Computed values

| Crystal | Functional | Result |
|---|---|---|
| Mo(CH3)Cl adsorbed on Mo(321) | rev-vdW-DF2 | minimum Mo-Mo bond length between adsorbate and surface 2.41 Å; shortest interfacial C–Mo bond, adsorbate C to surface Mo 2.33 Å; shortest interfacial Cl–Mo bond, adsorbate Cl to surface Mo 2.55 Å; d(Mo–C) in the adsorbate 2.48 Å; maximum C–H bond distance in the adsorbate 1.13 Å; d(Mo–Cl) in the adsorbate 2.46 Å |
| MoO(NH)Cl3 adsorbed on Mo/N-terminated β-Mo2N(001) | rev-vdW-DF2 | minimum Mo-Mo bond length between adsorbate and surface 2.77 Å; shortest interfacial Cl–Mo bond, adsorbate Cl to surface Mo 2.42 Å; shortest interfacial N–Mo bond, adsorbate N to surface Mo 1.95 Å; shortest interfacial O–Mo bond, adsorbate O to surface Mo 1.98 Å; maximum Mo–Cl bond distance in the adsorbate 2.62 Å; d(Mo–N) in the adsorbate 1.92 Å |